## ZB GaAs, arsenic–oxygen defect pair (As_Ga–O_As), charge 0, spin 1/2, about C3v symmetry, nucleus: As with 4 Ga at 2.45 to 2.51 Å, 4.54 Å from the atom with the most spin, mean of 6 alike
PBEsol on HSE06 geometries results
remark: this charge is never the stable one; the cell is far too small for this state; the isotropic part lacks core polarization; in a test radical the isotropic part was over 25% off the all-electron value
A_iso(⁷⁵As): 61.4 MHz
⁷⁵As dipolar hyperfine coupling A_dip (A∥ = A_iso + 2A_dip): 2.26 MHz